According to HSE06, Cd2Pb2SSe3 (P3m1) (remark: doubtful: it includes the strain energy of another functional's geometry) has a formation energy from the elements of -0.55 eV atom⁻¹.
According to HSE06, TiNbMo$_{3}$ (No. 160) has a formation energy from the elements of -0.14 eV atom⁻¹.
According to SCAN, ScInN$_{2}$ (No. 99) (remark: doubtful: it includes the strain energy of another functional's geometry) has a formation energy from the elements of -1.03 eV atom⁻¹.
According to r2SCAN, BaSr$_{3}$Mg$_{2}$SbAs$_{3}$ (No. 8) has a formation energy from the elements of -1.22 eV atom⁻¹.
At the r2SCAN+SOC level, InGa$_{2}$AlAsSb$_{3}$ (No. 8) (remark: doubtful: it includes the strain energy of another functional's geometry) shows a formation energy from the elements of -0.29 eV atom⁻¹.
According to PBEsol, CSi$_{9}$ (No. 82) has a formation energy from the elements of 0.05 eV atom⁻¹.
According to r2SCAN, BaBe$_{2}$PAs (No. 107) has a formation energy from the elements of -0.81 eV atom⁻¹.
According to SCAN+rVV10, TiNbSnC (No. 164) has a formation energy from the elements of -0.69 eV atom⁻¹.
According to LDA, CdHg$_{2}$STe$_{2}$ (No. 21) (remark: doubtful: it includes the strain energy of another functional's geometry) has a formation energy from the elements of -0.16 eV atom⁻¹.
According to AM05, Mg$_{2}$TiSn (No. 123) has a formation energy from the elements of -0.16 eV atom⁻¹.
According to r2SCAN, K$_{2}$HgSiSe$_{4}$ (No. 121) has a formation energy from the elements of -0.91 eV atom⁻¹.
At the r2SCAN+D3(BJ)-ATM level, Al3VO4Cl4 (Fmm2) shows a formation energy from the elements of -2.56 eV atom⁻¹.
According to PET-OMat-S (machine-learned potential), GaBr$_{2}$I (No. 194) has a formation energy from the elements of -0.47 eV atom⁻¹.
According to PBEsol, RbCaAt3 (P63/mmc) has a formation energy from the elements of -1.50 eV atom⁻¹.
At the optB88-vdW level, SnPt$_{2}$S$_{2}$Se$_{4}$ (No. 8) shows a formation energy from the elements of -0.42 eV atom⁻¹.
According to PBEsol, MgSe$_{2}$ (No. 58) has a formation energy from the elements of -0.80 eV atom⁻¹.
According to r2SCAN, Sr$_{2}$BiO$_{2}$ (No. 139) has a formation energy from the elements of -1.75 eV atom⁻¹.
According to HSE06, Au$_{3}$PtGa$_{4}$ (No. 123) has a formation energy from the elements of -0.19 eV atom⁻¹.
At the PBEsol level, YSbSe (No. 139) shows a formation energy from the elements of -1.36 eV atom⁻¹.
According to HSE06, TaMo2VSi4 (Pmm2) (remark: doubtful: it includes the strain energy of another functional's geometry) has a formation energy from the elements of -0.27 eV atom⁻¹.
At the PBEsol level, Hf$_{2}$ScCu$_{3}$Al$_{6}$ (No. 12) shows a formation energy from the elements of -0.38 eV atom⁻¹.
According to PBEsol, CaZn$_{2}$Al$_{2}$ (No. 129) has a formation energy from the elements of -0.26 eV atom⁻¹.
According to SevenNet-0 (machine-learned potential), MgInBr$_{2}$Cl (No. 123) has a formation energy from the elements of -1.31 eV atom⁻¹.
At the PBEsol level, V2Ir3Mg (P4/mmm) shows a formation energy from the elements of -0.45 eV atom⁻¹.
According to r2SCAN, AgAlF$_{6}$ (No. 148) has a formation energy from the elements of -2.37 eV atom⁻¹.
At the r2SCAN+D3(BJ) level, Sn$_{3}$S$_{4}$Se$_{2}$ (No. 156) shows a formation energy from the elements of -0.54 eV atom⁻¹.
At the r2SCAN level, Zn$_{2}$HgAsI$_{3}$ (No. 6) shows a formation energy from the elements of -0.55 eV atom⁻¹.
At the PET-MAD-S 1.6 (machine-learned potential) level, CuAgZnSiSTe3 (P1) shows a formation energy from the elements of -0.31 eV atom⁻¹.
At the r2SCAN+D3(BJ) level, RuWO$_{4}$ (No. 109) shows a formation energy from the elements of -1.78 eV atom⁻¹.
According to PBEsol, KVI3 (P63/mmc) (remark: not the ground state) has a formation energy from the elements of -0.98 eV atom⁻¹.
According to LDA, NiIn2 (Fm-3m) has a formation energy from the elements of -0.20 eV atom⁻¹.
At the vdW-DF3-opt2 level, Pd$_{2}$AgZn$_{6}$ (No. 189) shows a formation energy from the elements of -0.23 eV atom⁻¹.